- near-interfacial O_i defect in an a-HfO$_{2}$/a-In$_{2}$O$_{3}$ stack, 1.1 Å into the amorphous In2O3 from interface 2, bonded to 2 In + 1 O at charge +2, bonded to 1 Hf + 3 In at charge -2: DFT-HSE06 (remark: one site in one model; the defect moves or rebonds away from this site; its depth differs with its charge) spin-only total magnetic moment of the supercell, charge state +2 0.00 Bohr magnetons, shortest bond length of the O atom, to O, charge state +2 1.426 Å, IAO atomic charge of O for the defect in charge state +2 -0.44 e
- P vacancy decorated with F near the Al$_{2}$O$_{3}$ on In-terminated InP(001) interface, InP side, 2.0 Å from interface 1, i.e. the upper (001) face of InP with cation termination meeting Al$_{2}$O$_{3}$: DFT-HSE06 (remark: one site in one model; its depth differs with its charge) spin-only total magnetic moment of the supercell, charge state +1 1 Bohr magnetons, shortest bond length of the F atom, to In, charge state +1 2.194 Å, IAO atomic charge of F for the defect in charge state +1 -0.55 e, maximum Hirshfeld spin moment on a single atom (P), charge state +1 0.68 Bohr magnetons
- N_O defect near the interface between amorphous HfO$_{2}$ and the amorphous InGa$_{3}$Zn$_{2}$O$_{8}$ beneath it, 4-coordinated site (all Hf) in amorphous HfO$_{2}$, 5.5 Å away from interface 1: DFT-HSE06 (remark: one site in one model) spin-only total magnetic moment of the supercell, charge state -1 0.00 Bohr magnetons, shortest bond length of the N atom, to Hf, charge state -1 1.998 Å, IAO atomic charge of N for the defect in charge state -1 -0.91 e
- O vacancy with 2 N in place of 2 O beside it near the interface of amorphous Al$_{2}$O$_{3}$ on amorphous InGaZnO$_{4}$, a-InGaZnO$_{4}$ side of interface 1, d = 2.4 Å: DFT-HSE06 (remark: one site in one model; involves a charge at which two N have bonded as N2 or its anion; the defect moves or rebonds away from this site) spin-only total magnetic moment of the supercell, charge state +5 1 Bohr magnetons, maximum Hirshfeld spin moment on a single atom (N), charge state +5 0.48 Bohr magnetons